Computed values

monoclinic FeN2Se2 in C2/m
functional: hybrid DFT (HSE06)
calculated band gap: 0.00 eV

monoclinic Tl2CrZr2S6 in C2/m
functional: hybrid DFT (HSE06)
calculated band gap: 0.92 eV

CsNaHfSe3 in Cmcm
functional: r2SCAN+rVV10
calculated band gap: 1.95 eV

rhombohedral scandium(III) sulfide (Sc2S3) in R-3
functional: hybrid DFT (HSE06)
calculated band gap: 2.44 eV
experiment: Sc2S3 (Fddd): band gap = 2.8 eV